formula  space group  system  theory  remark  result
orthorhombic PtPdAgIn  Pmmm, orthorhombic  -  PET-OMAD-S (machine-learned potential)  -  bulk modulus 157 GPa
SrPbO2  Pmmn  on the lattice of SrSnO2  PBEsol+D3  -  theoretical band gap 1.16 eV
rhombohedral ordered In0.75Ga0.25P  R3m, rhombohedral  -  HSE06 hybrid DFT  doubtful: it includes the strain energy of another functional's geometry  E_form -0.35 eV atom⁻¹
monoclinic CaAl2O4  P2_1/m, monoclinic  uniaxial ε_[100] = +2.4%, ε⊥ = 0  HSE06 hybrid DFT  -  theoretical band gap 6.80 eV
Hf2N2Se  P63/mmc  -0.75% biaxial strain in the (0001) plane  r2SCAN+rVV10  -  theoretical band gap 0.93 eV
trigonal ZrVCSi  P-3m1, trigonal  -  PET-OMAD-S (machine-learned potential)  -  Voigt–Reuss–Hill shear modulus 111.0 GPa; E_VRH 274.0 GPa; C11 287.7 GPa; C12 101.0 GPa; C13 119.1 GPa; C33 295.0 GPa
Ca3SrTa2O9  P63/m  -  DFT (PBEsol)  -  theoretical band gap 4.59 eV
cubic YCu2Sn  Fm-3m, cubic  -  DFT (PBEsol)  without LO-TO splitting  highest optical phonon frequency at Γ 188 1/cm
monoclinic SbTe5  P2/m, monoclinic  ε_biax = +2% in the (001) plane  PET-OMAD-S (machine-learned potential)  without LO-TO splitting  highest optical phonon frequency at Γ 135 1/cm
tetragonal Na2HgGeSe4  I-42m, tetragonal  -  HSE06 hybrid DFT  -  E_form -0.69 eV atom⁻¹
cubic YIr4In  F-43m, cubic  fixed YNi4In cell  r2SCAN meta-GGA  -  average nearest-neighbor distance 2.608 Å; average nearest-neighbor distance at the 6-coordinate Ir site 2.471 Å
orthorhombic K2AuBr3Cl  Amm2, orthorhombic  -  optB88-vdW  doubtful: it includes the strain energy of another functional's geometry  alloy formation enthalpy from the P4/mmm parent compounds K2AuBr4 and K2AuCl4 -0.600 meV atom⁻¹